First-principles data

HSE06 run on Sr3CaAu4P4 (C2/m) finished: ΔH_mix relative to SrAuP (P63/mmc) and CaAuP (P63/mmc) = 4.494 meV per atom